First-principles data

With DFT-HSE06, we obtain for diffusion of the pair of substitutional Ge and a vacancy on Si sites in bulk diamond-cubic Si (charge state of the defect: 0) (remark: not checked against measurements) an activation barrier for migration of 0.61 eV.
Calculations on interstitial H in HfO2 (Pca21) (charge 0, spin 1/2, about C1 symmetry, nucleus: H with 1 O at 1.05 Å and 3 Hf at 2.30 to 2.54 Å, part of the defect and with the most spin) with DFT-HSE06 (remark: this charge is never the stable one; the electron may be partly the host's own) yield an isotropic hyperfine constant a of the ¹H nucleus of 52.6 MHz, a ¹H anisotropic hyperfine constant b (A∥ = a + 2b) of 22.3 MHz, a Voronoi spin population of the atom of 0.282 electrons, a l = 0 projected spin population in the atom's PAW sphere of 0.015 electrons and a p contribution to the site's PAW-sphere spin magnetisation of 0.018 electrons.
With RPBE + transition-state theory with r2SCAN vibrations, we obtain for a vacant Al site in orthorhombic Al3Ni (Pnma, no. 62) (remark: the same calculation in r2SCAN missed its lab check on diffusion in compounds) a log10 of the defect diffusion coefficient along the a axis in cm²/s at 300 °C of -6.7.
With PBE0-D3(BJ)//ωB97X-D3(BJ), we obtain for the gas-phase electron-impact dissociative ionization e + Fe(C2H4)(CO)3 → Fe(C2H4)(CO)2⁺ + CO + 2e (remark: not checked against measurements; a ground state's spin is unsure) an Eth (thermochemical, 0 K) of 7.86 eV.
With harmonic transition-state theory on optB88-vdW//rev-vdW-DF2, we obtain for SiClI* dissociation to SiI* + Cl* on Si-terminated IrSi(011) (cell axes ordered b < a < c) (remark: the same calculation in rev-vdW-DF2 missed its lab check on barriers) a log10 of the forward rate constant in s⁻¹ at 200 °C of 7.9, a log10 of the forward rate constant in s⁻¹ at 300 °C of 8.7 and a log10 of the forward rate constant in s⁻¹ at 400 °C of 9.3.
With HSE06-D3(BJ)//r2SCAN+rVV10, we obtain for the reaction O-H* + HfCp2Me2 → O-Hf(C5H5)2Me* + CH4 (HfCp2Me2 = bis(cyclopentadienyl)dimethylhafnium) at a full inhibitor layer of (dimethylamino)trimethylsilane (bound by SiMe3(NMe2) + H* → SiC3H9* + C2H7N; 2.8 per nm²) on amorphous SiO2 with 4.1 OH/nm² (cell footprint 1.45 nm²) (remark: not checked against measurements; from a constrained structure, not a true saddle; one patch of a glass that a learned potential made; the slab has a lower form; the true top may be higher) a ΔE‡ relative to the separated reactants of 2.03 eV, a barrier height measured from the adsorbed state of 2.67 eV and an increase in TS energy caused by the inhibitor, relative to the uninhibited surface, each at its best site of 2.87 eV.
Calculations on GaAs (F-43m) at 6.25% B occupancy of the Ga site (1.4×10²¹ B atoms per cm³) (non-SOC calculation, ordered array of neutral impurities, host at its undoped r2SCAN lattice constants) with TASK on r2SCAN geometries (remark: not checked against measurements) yield a number of mobile carriers per dopant in the bands of the host of 0.00.
With HSE06 on r2SCAN geometries, we obtain for an O atom (bonded to 2 Ga and 1 Zn; 2.94 Å from the defect) at an O vacancy holding one H (charge +1; as H on metal; the missing O was bonded to 1 In and 2 Ga; nearest metals Ga at 1.8 Å, Ga at 1.8 Å, In at 2.2 Å, Zn at 3.4 Å and In at 3.4 Å) in low-density a-InGaZnO4 (ρ = 5.53 g/cm³) (remark: such values missed their lab check; a learned potential made the glass) a ¹⁷O quadrupolar coupling constant C_Q of 5.62 MHz.
Calculations on perovskite SrTiO3 with 1 Ga for Ti and 1 interstitial H in 8 formula units (lowest arrangement found, stress-free, space group Pm, pseudocubic axes a ≤ b ≤ c) with PBEsol on r2SCAN+rVV10 geometries (remark: this method missed its lab check; its symmetry isn't settled) yield an optical dielectric constant ε_opt (E ∥ a) of 5.81, an electronic dielectric constant ε∞ along b of 5.64 and a clamped-ion dielectric constant in the c direction of 5.91.
Calculations on one Sb atom on free-standing graphene with a single C vacancy whose 3 rim atoms are replaced by N (where it lands) with r2SCAN+rVV10 (remark: this method missed its lab check) yield a magnitude of z relative to the sheet midplane of 1.67 Å.
Calculations on a C atom (in C4H12N, which has no bond to the surface; bonded to 2 H and 2 C; one of 2 alike) of reacted BuNH2 (turned into C4H12N (with H from the slab, with no bond to the surface)) on hydroxylated anatase TiO2(001), with 4.7 terminal OH per nm² (coverage 0.78 per nm²) with r2SCAN on r2SCAN+rVV10 geometries (remark: the real surface's full reconstruction is left out; other products may be lower) yield a Bader atomic charge q(C) in the electronic ground state of 0.10 e, a q_Bader(C) with the core hole (hole charge included) of -1.04 e, a gain in QTAIM electron population of the adsorbate due to the core hole (exaggerates the charge transfer) of 0.06 and a spread of initial-state C 1s binding-energy shifts over like sites (maximum minus minimum) of 0.24 eV.
With DFT-HSE06, we obtain for silicon dangling bond with two Si neighbors and one O neighbor, near the interface of a HfO2/SiO2 bilayer on Si(001) (0.5 Å into the Si from interface 4, the lower (001) face of Si against SiO2, total charge 0, reaction: Si• + H2 → Si-H + H) (remark: one path at one site in one model; the released atom ends up bonded, not free; this method missed its lab check) a barrier for the forward reaction of 1.02 eV.
Calculations on Si at the Zn position in zinc monoxide (ZnO) with DD-RSH-CAM (remark: a further charge may be stable) yield a highest stable charge state of 2 e and a lower limit of the stable charge states of 0.00 e.
Calculations on the aqueous cleavage of the Sn-O bond of Sn(CH3)(OH)2-OSn(OH)2CH3 (a cluster model of a tin-oxo resist) by H2SO4 (3 further explicit waters, etchant at 1 mol/L, its parts already together, a path on which the metal first binds the new group) with ωB97M-V/SMD//B3LYP-D4 (remark: this method missed its lab check; includes the metal's uptake of water; the metal may hold too few waters; forms with a further bridge, which can be much lower, were left out) yield a ΔE_elec of the reactant complex vs. separated reactants of -135.0 kJ mol⁻¹, an electronic energy ΔE of the first TS (formation of the tin-oxygen bond) with the isolated reactants as zero of -129.0 kJ mol⁻¹, a relative electronic energy of the intermediate with the bond uncleaved and a new ligand other than water at the metal center (separated reactants = 0) of -166.5 kJ mol⁻¹, an electronic energy of the tin–oxygen bond cleavage transition state (TS2) referenced to the infinitely separated reactants of -134.7 kJ mol⁻¹ and an electronic energy ΔE of the product complex referenced to the free reactants of -134.2 kJ mol⁻¹.
With DFT (LDA), we obtain for Nd-doped wurtzite GaN with Nd on 8.33% of cation sites (fully relaxed, single Ga44Nd4N48 SQS) (remark: not checked against measurements) a clamped static relative permittivity perpendicular to the c axis of 10.76 and a clamped static relative permittivity along the c axis of 12.13.
With ωB97X-D3(BJ), we obtain for an intermediate species in the vapor-phase ligand exchange of WCl5 with AlI3 producing WCl4I and AlClI2 (doublet, with both the old and the new bonds) a r_W–Cl (bond cleaved in the reaction) of 2.53 Å, a bond order (Mayer) of the W–Cl bond broken on going from reactants to products of 0.52, a r_Al–I (bond cleaved in the reaction) of 2.59 Å, a bond order (Mayer) of the Al–I bond broken on going from reactants to products of 0.73, a d(W–I) for the bond formed by the reaction of 2.81 Å and a Mayer bond order of the new W–I bond made by the reaction of 0.67.